| Crystal | Symmetry | Case | Functional | Result |
|---|---|---|---|---|
| RuAl | Pm-3m | kink in the step along [1-11] on the (110) surface, unreconstructed, from the vicinal (6 5 -2) surface with kinks 8.6 Å apart and terraces 8.0 Å wide, the sort of kink that has 0.5 fewer Al atoms than the crystal and its terraces would have, for the Ru atom with 7 neighbours within 3.09 Å | PBEsol | outward displacement from the bulk site (normal to the vicinal surface) -0.41 Å; mean change in its bond lengths from the bulk -6.1 %; centre of its occupied d states (relative to the Fermi level) -2.27 eV |
| CuZn | No. 221 | (110) surface plane, 16.5 Å slab model cleaved across an interlayer gap of 2.06 Å, relaxed with (1×1) periodicity, each face ending in Cu and Zn, Zn atom 2.21 Å deeper than the atom nearest the vacuum | r2SCAN | outward displacement from the bulk site -0.02 Å; lateral displacement from the bulk site 0.00 Å; Bader charge 0.20 e; shortest Zn-Cu distance 2.492 Å |